Relaxed structures from a DFT study of Cr on Si's site at the 30° Shockley partial in Si (Fd-3m)

They can include metastable forms and reference structures, such as a clean host or a free molecule. Learned potentials proposed many of the starting structures, and made any amorphous part.

The defect in the perfect supercell (CrSi575, charge -1, net moment 3 μB), relaxed in r2SCAN:
576
Lattice="20.0042 -18.8602 0 20.0042 18.8602 0 0 0 15.3993" pbc="T T T"
Si 22.225 -15.718 0
Si 22.229 -13.36 0
Si 17.783 -12.573 -0.001
Si 24.452 -12.573 0.001
Si 11.113 -10.214 -0.002
Si 17.785 -10.215 -0.001
Si 24.458 -10.214 0
Si 13.337 -9.43 -0.001
Si 20.008 -9.43 0
Si 26.681 -9.427 -0.001
Si 13.337 -7.072 -0.001
Si 20.009 -7.073 0
Si 26.685 -7.068 0.001
Si 8.889 -6.286 -0.001
Si 15.56 -6.288 0
Si 22.232 -6.287 -0.001
Si 8.889 -3.929 0
Si 15.56 -3.931 0
Si 22.231 -3.93 -0.001
Si 4.439 -3.144 -0.001
Si 11.112 -3.144 0
Si 17.783 -3.147 0
Si 4.442 -0.787 -0.001
Si 11.113 -0.787 0.001
Si 17.783 -0.79 0.001
Si 31.108 -0.771 0.002
Si 6.665 -0.002 0
Si 13.336 -0.003 0.002
Si 20.005 -0.002 0
Si 6.666 2.355 0.001
Si 13.336 2.354 0.003
Si 20.004 2.356 0.001
Si 8.889 3.139 0.002
Si 15.561 3.135 0.004
Si 22.227 3.143 0
Si 8.891 5.494 0.003
Si 15.56 5.49 0.008
Si 22.226 5.501 0.001
Si 11.113 6.279 0.007
Si 17.781 6.283 0.004
Si 24.448 6.288 -0.001
Si 11.12 8.633 0.005
Si 17.779 8.641 0.004
Si 24.448 8.646 0
Si 20.001 9.429 0.003
Si 26.67 9.433 -0.001
Si 20 11.787 0.002
Si 26.67 11.79 -0.001
Si 15.547 12.545 0.014
Si 22.222 12.572 0
Si 13.368 9.335 0.057
Si 13.374 11.641 0.064
Si 18.891 -15.719 1.923
Si 18.894 -13.361 1.924
Si 25.563 -13.36 1.926
Si 14.448 -12.572 1.923
Si 21.117 -12.574 1.924
Si 14.449 -10.215 1.924
Si 21.12 -10.217 1.925
Si 27.79 -10.216 1.926
Si 10.001 -9.428 1.923
Si 16.672 -9.43 1.924
Si 23.343 -9.43 1.924
Si 10.001 -7.071 1.924
Si 16.672 -7.073 1.925
Si 23.342 -7.072 1.925
Si 30.015 -7.073 1.917
Si 12.224 -6.287 1.924
Si 18.896 -6.289 1.924
Si 25.565 -6.287 1.923
Si 32.246 -6.315 1.919
Si 5.552 -3.928 1.923
Si 12.224 -3.93 1.925
Si 18.895 -3.932 1.925
Si 25.566 -3.929 1.921
Si 32.227 -3.949 1.887
Si 34.444 -3.152 1.912
Si 7.776 -3.144 1.924
Si 14.447 -3.145 1.925
Si 21.118 -3.145 1.924
Si 27.789 -3.145 1.913
Si 1.107 -0.788 1.922
Si 7.777 -0.787 1.925
Si 14.448 -0.789 1.927
Si 21.117 -0.787 1.925
Si 27.785 -0.785 1.92
Si 34.447 -0.792 1.916
Si 3.33 -0.001 1.924
Si 10 -0.003 1.926
Si 16.672 -0.005 1.927
Si 23.339 0 1.923
Si 30.002 0.017 1.922
Si 36.669 -0.004 1.919
Si 3.333 2.356 1.924
Si 10.001 2.353 1.927
Si 16.671 2.351 1.93
Si 23.338 2.357 1.924
Si 30.002 2.37 1.924
Si 36.672 2.354 1.921
Si 5.556 3.143 1.925
Si 12.224 3.136 1.93
Si 18.893 3.141 1.927
Si 25.56 3.145 1.922
Si 32.228 3.146 1.921
Si 12.227 5.491 1.932
Si 18.892 5.498 1.929
Si 25.56 5.503 1.924
Si 32.229 5.503 1.922
Si 7.782 6.286 1.927
Si 21.114 6.286 1.926
Si 27.782 6.292 1.923
Si 21.113 8.644 1.927
Si 27.782 8.648 1.924
Si 10.009 9.428 1.926
Si 16.671 9.422 1.934
Si 23.335 9.431 1.925
Si 16.68 11.784 1.931
Si 23.335 11.788 1.925
Si 18.898 12.568 1.934
Si 25.557 12.576 1.924
Si 18.882 14.927 1.918
Si 21.106 15.714 1.922
Si 14.463 6.239 1.956
Si 14.469 8.579 1.968
Si 20.003 -16.504 3.848
Si 22.225 -15.718 3.849
Si 15.559 -13.361 3.847
Si 22.229 -13.36 3.85
Si 17.782 -12.575 3.849
Si 11.113 -10.214 3.848
Si 17.784 -10.217 3.849
Si 13.336 -9.429 3.849
Si 20.007 -9.432 3.849
Si 13.336 -7.072 3.849
Si 20.007 -7.074 3.85
Si 26.677 -7.072 3.848
Si 8.889 -6.286 3.849
Si 15.559 -6.288 3.849
Si 22.229 -6.288 3.849
Si 28.903 -6.291 3.843
Si 8.889 -3.929 3.849
Si 22.23 -3.93 3.849
Si 28.897 -3.932 3.84
Si 35.556 -3.934 3.842
Si 31.123 -3.154 3.82
Si 4.44 -3.143 3.849
Si 17.783 -3.148 3.85
Si 24.453 -3.144 3.846
Si 4.443 -0.786 3.849
Si 24.45 -0.786 3.847
Si 31.116 -0.792 3.835
Si 37.781 -0.789 3.845
Si 6.666 0 3.85
Si 20.005 -0.002 3.85
Si 26.673 0.001 3.845
Si 33.338 -0.003 3.841
Si 26.671 2.359 3.847
Si 33.338 2.355 3.844
Si 22.226 3.143 3.849
Si 35.561 3.142 3.846
Si 28.892 3.153 3.847
Si 28.892 5.509 3.848
Si 24.447 6.289 3.848
Si 31.117 6.29 3.847
Si 24.447 8.646 3.85
Si 26.669 9.436 3.847
Si 26.67 11.792 3.848
Si 22.221 14.931 3.847
Si 17.775 15.713 3.845
Si 20 18.858 3.847
Si 24.451 -12.574 3.85
Si 24.454 -10.216 3.85
Si 26.677 -9.43 3.85
Si 15.559 -3.931 3.85
Si 11.112 -3.145 3.85
Si 11.113 -0.788 3.851
Si 17.783 -0.791 3.851
Si 13.336 -0.005 3.853
Si 6.668 2.357 3.85
Si 13.337 2.351 3.855
Si 20.004 2.355 3.852
Si 8.891 3.143 3.852
Si 15.566 3.121 3.865
Si 8.893 5.5 3.852
Si 15.569 5.47 3.875
Si 22.226 5.501 3.851
Si 11.116 6.285 3.855
Si 17.783 6.281 3.857
Si 11.116 8.643 3.854
Si 17.783 8.641 3.857
Si 13.341 9.423 3.86
Si 20.005 9.428 3.855
Si 13.331 11.786 3.861
Si 20.008 11.786 3.857
Si 15.556 12.567 3.851
Si 22.228 12.573 3.854
Si 18.891 -15.718 5.773
Si 18.894 -13.36 5.774
Si 25.563 -13.359 5.776
Si 14.447 -12.573 5.772
Si 21.117 -12.574 5.775
Si 14.448 -10.216 5.773
Si 21.119 -10.217 5.775
Si 27.788 -10.214 5.777
Si 10.001 -9.427 5.773
Si 16.672 -9.431 5.774
Si 23.342 -9.43 5.775
Si 10.001 -7.071 5.774
Si 16.671 -7.074 5.774
Si 23.342 -7.073 5.774
Si 30.008 -7.071 5.776
Si 12.225 -6.287 5.774
Si 18.894 -6.29 5.774
Si 25.566 -6.288 5.773
Si 32.232 -6.29 5.785
Si 5.553 -3.928 5.774
Si 12.224 -3.93 5.775
Si 18.894 -3.933 5.774
Si 25.564 -3.929 5.77
Si 32.224 -3.931 5.758
Si 7.777 -3.143 5.774
Si 14.448 -3.146 5.776
Si 21.116 -3.145 5.773
Si 27.788 -3.145 5.767
Si 34.448 -3.147 5.768
Si 1.108 -0.787 5.773
Si 7.778 -0.786 5.775
Si 14.448 -0.79 5.777
Si 21.116 -0.788 5.774
Si 27.784 -0.787 5.769
Si 34.448 -0.788 5.769
Si 3.331 0 5.774
Si 10.001 0 5.776
Si 16.674 -0.013 5.78
Si 23.337 0 5.771
Si 30.007 -0.001 5.761
Si 36.671 -0.002 5.771
Si 16.676 2.34 5.786
Si 3.334 2.357 5.774
Si 10.002 2.357 5.777
Si 23.337 2.358 5.773
Si 30.004 2.36 5.766
Si 36.673 2.356 5.771
Si 5.556 3.144 5.775
Si 12.226 3.142 5.779
Si 18.894 3.14 5.778
Si 25.558 3.146 5.771
Si 32.228 3.144 5.769
Si 12.226 5.499 5.781
Si 18.894 5.498 5.781
Si 25.559 5.504 5.772
Si 32.228 5.502 5.771
Si 7.782 6.288 5.777
Si 14.45 6.283 5.785
Si 21.116 6.286 5.778
Si 27.778 6.301 5.768
Si 14.445 8.644 5.79
Si 21.115 8.643 5.779
Si 27.78 8.654 5.771
Si 10.007 9.431 5.78
Si 16.668 9.429 5.781
Si 23.337 9.431 5.776
Si 16.665 11.787 5.78
Si 23.34 11.789 5.777
Si 18.889 12.572 5.778
Si 25.561 12.576 5.776
Si 18.887 14.93 5.772
Si 21.11 15.716 5.773
Si 20.003 -16.503 7.698
Si 22.226 -15.717 7.699
Si 15.559 -13.359 7.697
Si 22.229 -13.359 7.7
Si 17.782 -12.574 7.698
Si 24.452 -12.572 7.701
Si 11.113 -10.213 7.697
Si 17.784 -10.216 7.699
Si 24.455 -10.215 7.701
Si 13.337 -9.429 7.698
Si 20.007 -9.431 7.7
Si 26.678 -9.428 7.703
Si 13.337 -7.072 7.699
Si 20.006 -7.074 7.699
Si 26.677 -7.07 7.7
Si 8.89 -6.285 7.7
Si 15.56 -6.288 7.7
Si 22.228 -6.288 7.698
Si 28.901 -6.287 7.704
Si 8.889 -3.928 7.699
Si 15.56 -3.932 7.7
Si 22.228 -3.93 7.697
Si 28.896 -3.928 7.695
Si 35.556 -3.93 7.698
Si 17.784 -3.15 7.702
Si 4.441 -3.143 7.699
Si 11.112 -3.144 7.7
Si 24.45 -3.143 7.694
Si 31.119 -3.141 7.686
Si 4.444 -0.785 7.699
Si 11.113 -0.787 7.701
Si 17.785 -0.795 7.704
Si 24.449 -0.785 7.695
Si 31.113 -0.781 7.689
Si 37.782 -0.787 7.697
Si 6.666 0.001 7.7
Si 13.336 -0.002 7.702
Si 20.006 -0.003 7.7
Si 26.67 0.003 7.692
Si 33.338 0.001 7.694
Si 6.668 2.358 7.701
Si 13.337 2.355 7.703
Si 20.006 2.355 7.702
Si 26.67 2.361 7.694
Si 33.338 2.359 7.694
Si 8.891 3.145 7.702
Si 15.561 3.137 7.703
Si 22.227 3.143 7.7
Si 35.562 3.144 7.696
Si 28.887 3.164 7.681
Si 8.893 5.502 7.703
Si 15.56 5.494 7.707
Si 22.227 5.5 7.702
Si 28.89 5.516 7.689
Si 11.116 6.289 7.706
Si 17.781 6.286 7.704
Si 24.449 6.288 7.699
Si 31.117 6.291 7.695
Si 11.115 8.648 7.709
Si 17.777 8.645 7.707
Si 24.449 8.646 7.701
Si 13.338 9.434 7.717
Si 20.001 9.43 7.703
Si 26.67 9.434 7.699
Si 13.327 11.795 7.717
Si 20.002 11.788 7.703
Si 26.671 11.791 7.701
Si 15.553 12.572 7.707
Si 22.224 12.574 7.7
Si 22.223 14.931 7.699
Si 17.776 15.715 7.698
Si 20.001 18.859 7.698
Si 18.892 -15.716 9.623
Si 18.895 -13.359 9.623
Si 25.565 -13.358 9.626
Si 14.448 -12.57 9.622
Si 21.118 -12.573 9.625
Si 14.449 -10.214 9.623
Si 21.121 -10.216 9.625
Si 27.791 -10.212 9.629
Si 10.002 -9.428 9.623
Si 16.672 -9.43 9.624
Si 23.344 -9.429 9.627
Si 10.002 -7.072 9.624
Si 16.673 -7.073 9.624
Si 23.341 -7.071 9.622
Si 30.012 -7.063 9.633
Si 12.225 -6.287 9.624
Si 18.896 -6.29 9.625
Si 25.562 -6.286 9.623
Si 5.553 -3.928 9.624
Si 12.224 -3.93 9.625
Si 18.896 -3.934 9.626
Si 25.56 -3.927 9.618
Si 32.221 -3.923 9.616
Si 7.777 -3.143 9.624
Si 14.448 -3.146 9.625
Si 21.118 -3.145 9.624
Si 27.781 -3.139 9.619
Si 34.445 -3.143 9.623
Si 1.109 -0.786 9.623
Si 7.778 -0.786 9.625
Si 14.448 -0.789 9.626
Si 21.118 -0.788 9.624
Si 27.781 -0.779 9.615
Si 34.448 -0.785 9.62
Si 3.331 0 9.624
Si 10.001 -0.001 9.626
Si 16.672 -0.005 9.626
Si 23.34 -0.001 9.622
Si 29.989 0.046 9.59
Si 36.671 0 9.622
Si 3.334 2.358 9.624
Si 10.002 2.357 9.627
Si 16.672 2.351 9.628
Si 23.339 2.357 9.624
Si 29.995 2.391 9.602
Si 36.673 2.358 9.622
Si 5.557 3.145 9.625
Si 12.225 3.143 9.628
Si 18.893 3.141 9.626
Si 25.561 3.145 9.621
Si 32.227 3.15 9.618
Si 12.226 5.5 9.631
Si 18.892 5.499 9.628
Si 25.56 5.503 9.623
Si 32.229 5.506 9.62
Si 7.783 6.29 9.629
Si 14.45 6.281 9.63
Si 21.114 6.286 9.626
Si 27.782 6.291 9.621
Si 14.444 8.637 9.642
Si 21.113 8.644 9.627
Si 27.782 8.648 9.623
Si 10.009 9.437 9.636
Si 16.664 9.432 9.632
Si 23.336 9.431 9.625
Si 16.664 11.791 9.636
Si 23.335 11.789 9.626
Si 18.888 12.572 9.627
Si 25.558 12.575 9.625
Si 18.887 14.931 9.625
Si 21.11 15.716 9.623
Si 32.237 -6.284 9.653
Si 20.004 -16.502 11.548
Si 22.227 -15.716 11.549
Si 15.561 -13.355 11.547
Si 22.231 -13.358 11.549
Si 17.784 -12.571 11.548
Si 11.114 -10.214 11.548
Si 17.785 -10.215 11.549
Si 13.337 -9.429 11.548
Si 20.009 -9.43 11.55
Si 13.337 -7.072 11.549
Si 26.684 -7.063 11.544
Si 8.889 -6.286 11.549
Si 15.56 -6.288 11.549
Si 22.232 -6.287 11.55
Si 8.889 -3.929 11.549
Si 15.56 -3.931 11.55
Si 22.231 -3.93 11.549
Si 28.896 -3.921 11.539
Si 4.44 -3.143 11.549
Si 11.112 -3.144 11.55
Si 17.784 -3.147 11.55
Si 24.453 -3.144 11.547
Si 31.084 -3.052 11.486
Si 4.442 -0.786 11.549
Si 24.451 -0.786 11.547
Si 37.782 -0.786 11.547
Si 31.093 -0.721 11.504
Si 6.666 0 11.55
Si 20.006 -0.002 11.549
Si 26.673 0.002 11.545
Si 33.336 0.009 11.542
Si 26.672 2.36 11.546
Si 33.341 2.363 11.543
Si 22.227 3.143 11.549
Si 35.563 3.149 11.546
Si 28.893 3.151 11.543
Si 28.893 5.507 11.547
Si 24.448 6.288 11.549
Si 31.117 6.289 11.547
Si 24.448 8.646 11.549
Si 26.67 9.433 11.548
Si 26.67 11.79 11.549
Si 22.221 14.93 11.549
Si 17.768 15.714 11.547
Si 20 18.86 11.547
Si 24.453 -12.571 11.551
Si 24.46 -10.212 11.552
Si 26.684 -9.423 11.556
Si 20.009 -7.073 11.55
Si 28.91 -6.283 11.565
Si 35.55 -3.932 11.551
Si 11.113 -0.787 11.55
Si 17.783 -0.79 11.551
Si 13.336 -0.002 11.551
Si 6.668 2.357 11.55
Si 13.336 2.355 11.552
Si 20.005 2.355 11.551
Si 8.89 3.144 11.551
Si 15.561 3.136 11.552
Si 8.894 5.501 11.553
Si 15.56 5.492 11.554
Si 22.226 5.501 11.55
Si 11.115 6.291 11.555
Si 17.78 6.285 11.553
Si 11.12 8.647 11.562
Si 17.777 8.643 11.555
Si 13.34 9.441 11.564
Si 20 9.429 11.552
Si 13.305 11.792 11.595
Si 19.999 11.787 11.552
Si 15.533 12.567 11.556
Si 22.222 12.573 11.55
Si 32.175 -3.791 13.379
Si 18.896 -15.71 13.473
Si 18.898 -13.355 13.473
Si 25.562 -13.363 13.476
Si 14.448 -12.572 13.472
Si 21.12 -12.57 13.474
Si 14.449 -10.215 13.473
Si 21.123 -10.214 13.475
Si 27.798 -10.22 13.478
Si 10.001 -9.429 13.473
Si 16.672 -9.43 13.474
Si 23.345 -9.428 13.475
Si 30.015 -9.416 13.484
Si 10.001 -7.072 13.474
Si 16.672 -7.073 13.474
Si 23.348 -7.07 13.474
Si 30.054 -7.065 13.466
Si 12.225 -6.287 13.474
Si 18.896 -6.289 13.474
Si 25.571 -6.286 13.473
Si 5.553 -3.929 13.474
Si 12.224 -3.93 13.474
Si 18.895 -3.931 13.475
Si 25.567 -3.928 13.471
Si 7.776 -3.144 13.474
Si 14.448 -3.145 13.475
Si 21.118 -3.145 13.473
Si 27.789 -3.142 13.468
Si 34.427 -3.123 13.459
Si 1.106 -0.789 13.473
Si 7.778 -0.787 13.474
Si 14.448 -0.788 13.476
Si 21.117 -0.787 13.474
Si 27.785 -0.784 13.469
Si 34.46 -0.772 13.467
Si 3.329 -0.002 13.474
Si 10.001 -0.001 13.475
Si 16.672 -0.005 13.476
Si 23.34 0 13.472
Si 30.005 0.01 13.465
Si 36.677 0.015 13.47
Si 3.332 2.355 13.474
Si 10.002 2.356 13.476
Si 16.672 2.351 13.477
Si 23.338 2.357 13.474
Si 30.003 2.364 13.47
Si 36.679 2.368 13.471
Si 5.554 3.141 13.475
Si 12.225 3.142 13.477
Si 18.893 3.141 13.476
Si 25.561 3.145 13.472
Si 32.228 3.146 13.47
Si 12.226 5.499 13.479
Si 18.892 5.499 13.477
Si 25.56 5.503 13.473
Si 32.229 5.503 13.471
Si 7.779 6.284 13.478
Si 14.452 6.278 13.479
Si 21.114 6.286 13.475
Si 27.782 6.292 13.472
Si 14.447 8.631 13.484
Si 21.113 8.644 13.476
Si 27.782 8.648 13.473
Si 16.665 9.427 13.48
Si 23.335 9.43 13.475
Si 16.658 11.786 13.478
Si 23.335 11.788 13.475
Si 18.881 12.568 13.476
Si 25.558 12.574 13.474
Si 18.882 14.926 13.471
Si 21.105 15.714 13.473
Cr 32.297 -6.174 13.6
Si 20.002 -16.506 15.397
Si 15.56 -13.358 15.398
Si 28.913 -6.292 15.38
Si 28.904 -3.931 15.389
Si 35.533 -3.949 15.381
Si 24.453 -3.144 15.396
Si 31.118 -3.122 15.369
Si 24.452 -0.786 15.397
Si 37.777 -0.794 15.393
Si 26.674 0.001 15.395
Si 33.337 0.002 15.391
Si 26.672 2.359 15.397
Si 33.339 2.358 15.395
Si 35.562 3.145 15.396
Si 28.893 3.151 15.395
Si 28.893 5.507 15.397
Si 31.117 6.289 15.397
Si 22.221 14.93 15.397
Si 17.756 15.704 15.391
Si 19.996 18.855 15.397
